Simulation summary

tetragonal Ti3TaRu3Co (space group P4mm), neutral ruthenium vacancy defect (Vac_Ru) (next to 1 Co, 5 Ru, 4 Ta and 4 Ti), cell size N_atoms = 32 by r2SCAN -> mean radial shift ⟨Δr⟩ of the defect's first neighbours (negative if inward) -0.034 angstrom, greatest distance moved by any host atom 0.071 angstrom
TiV5Sb2 (space group P-4m2), neutral Sb-on-Ti antisite, 32-atom cell by r2SCAN -> mean radial shift ⟨Δr⟩ of the defect's first neighbours (negative if inward) 0.041 angstrom, greatest distance moved by any host atom 0.150 angstrom
Mn2AuC (space group P63/mmc), neutral C vacancy, 32-atom cell by r2SCAN -> mean radial shift ⟨Δr⟩ of the defect's first neighbours (negative if inward) 0.046 angstrom, greatest distance moved by any host atom 0.064 angstrom
TaNiSi (space group P-62m), neutral Ni vacancy, 27-atom cell by r2SCAN -> mean radial shift ⟨Δr⟩ of the defect's first neighbours (negative if inward) -0.042 angstrom, greatest distance moved by any host atom 0.296 angstrom
La2RuFeSi4 (space group Amm2), neutral Ru-on-Fe antisite, 32-atom cell by PBEsol -> mean radial shift ⟨Δr⟩ of the defect's first neighbours (negative if inward) 0.058 angstrom, greatest distance moved by any host atom 0.065 angstrom
tetragonal SrNi2Sb2 (space group P4/nmm), neutral nickel vacancy defect (Vac_Ni) (5-fold site), cell size N_atoms = 30 by r2SCAN -> mean radial shift ⟨Δr⟩ of the defect's first neighbours (negative if inward) 0.062 angstrom, greatest distance moved by any host atom 0.191 angstrom
tetragonal LaYRh4Si4 (space group P4/mmm), neutral yttrium vacancy defect (Vac_Y), cell size N_atoms = 40 by r2SCAN -> mean radial shift ⟨Δr⟩ of the defect's first neighbours (negative if inward) -0.013 angstrom, greatest distance moved by any host atom 0.044 angstrom
orthorhombic CdHg4S2Se3 (space group Imm2), neutral mercury vacancy defect (Vac_Hg) (site 1 of 4), cell size N_atoms = 30 by r2SCAN -> mean radial shift ⟨Δr⟩ of the defect's first neighbours (negative if inward) -0.158 angstrom, greatest distance moved by any host atom 0.254 angstrom